DFT results

When an Ir atom occupying a Sn lattice site in cassiterite (tin dioxide) (in its lowest form at each charge) is calculated with HSE06 (remark: not checked against measurements), the transition level above valence band (+1/0) is 1.74 eV, the pressure coefficient of the transition level's height above the valence band (+1/0) is 7 meV/GPa and the pressure coefficient of the transition level's depth below the conduction band (+1/0) is 48 meV/GPa.

We ran r²SCAN on a defect pair of F in an interstitial position and a Hf atom occupying an In lattice site in IGZO (InGaZnO<sub>4</sub>) [P2/m] (with its cations ordered, on the In site with 6 O neighbours at a mean 2.19 Å, net spin 1 μB at charge +1 and 0 μB at charge 0, in a metastable form at charge 0) (remark: this method missed its lab check) and found that its transition level above valence band (+1/0) is 0.36 eV and its transition level below conduction band (+1/0) is 1.43 eV.

When freestanding monolayer 2H-WSe<sub>2</sub> with OH<sub>2</sub> at the Se site is calculated with HSE06 (remark: such values missed their lab check), the transition level above valence band (+2/+1) is 0.19 eV, the transition level below conduction band (+2/+1) is 1.89 eV and the transition level relative to the vacuum level (+2/+1) is -5.29 eV.

When Al on the N site in wurtzite aluminum nitride [P6<sub>3</sub>mc] (net spin 3 μB at charge +1 and 2 μB at charge 0) is calculated with DD-r2SCAN, the transition level above valence band (+1/0) is 4.08 eV and the transition level below conduction band (+1/0) is 2.57 eV.